GAM predicts that ordered Hf0.5Ti0.5NiSi (11-20) in R3m (film thickness 9.9 Å) has an electron work function of 4.00 eV.
r2SCAN meta-GGA predicts that Hf3Nb3B4 in Amm2 has a V/N of 13.6 Å3/atom.
r2SCAN meta-GGA gives ordered Ba2SiSe0.5S3.5 in P1 a V/N of 27.7 Å3/atom.
HSE06 hybrid DFT gives neutral H in an interstitial position in In4Pd3Pt in R-3m (32-atom supercell, elemental reference states) (remark: doubtful: it includes the strain energy of another functional's geometry) a defect formation energy of 0.80 eV.
PBEsol0 gives a Cl atom occupying a Se lattice site (site 1 of 3) in GeK2Se3 in P-1 (1 out of 18) a calculated largest eigenvalue gap in the neighborhood of the Fermi level of 1.834 eV, a calculated electronic gap between occupied and empty levels of 1.834 eV, a total spin moment per cell of 1 μ_B and a largest atomic spin magnetic moment of 0.206 μ_B.
r2SCAN meta-GGA predicts that Co2NiGa3 in P-3m1 (remark: doubtful) has a VRH shear modulus G of 82.06 GPa, a polycrystalline Young's modulus (Hill) of 213.1 GPa, an elastic stiffness constant C11 of 306.8 GPa, an elastic stiffness constant C12 of 123.9 GPa, an elastic stiffness constant C13 of 99.85 GPa and an elastic stiffness constant C33 of 326.1 GPa.
DFT (PBEsol) predicts that Cu2GaZr in P63/mmc has a V/N of 14.9 Å3/atom.
rVV10 gives YBr3 in R-3 a mh* (harmonic average over directions) of 0.883 m_e.
HSE06 hybrid DFT predicts that a (101)-cut slab of AuTa (thickness ≈ 12 Å, indexed as {111} in the underlying cubic cell, V substituted for the outermost Ta) has a net spin moment of 0.69 μB per atom.
r2SCAN+SOC gives MoTa2W2 (0001) in R-3m (film thickness 13.7 Å) an electron work function of 3.77 eV.
PET-OMAD-S (machine-learned potential) gives an I atom occupying a Te lattice site in AuIr2Te4 in Fd-3m (1 out of 32) an energy of substitution of 0.24 eV.
N12 predicts that Se substituting for O (3-fold site) in HfNb3O6 in R-3 (1 in 24) (remark: doubtful: it includes the strain energy of another functional's geometry) has an energy of substitution of 4.71 eV.
GAM predicts that O6OsRa2Y in I4/mmm (remark: not the ground state) has a largest atomic spin magnetic moment of 2.006 μ_B.
MACE-MPA-0 (machine-learned potential) gives AuHfPd2 in P4/mmm (remark: without LO-TO splitting) an ω_max(Γ) of 168 cm⁻¹.
PBEsol+DMFT predicts that Ga substituting for Si (site 2 of 2) in CaZrMn4Si4 in P4/mmm (1 in 16) has a max. long-lived d moment (PM state) of 2.071 μ_B and a largest instantaneous d-shell moment m_inst of 2.669 μ_B.
DFT (PBEsol) gives a Pb atom occupying a Bi lattice site in Bi2ILaO4 in P4/mmm (1 out of 8) (remark: doubtful) a total spin moment per cell of 0.492 μ_B and a largest atomic spin magnetic moment of 0.040 μ_B.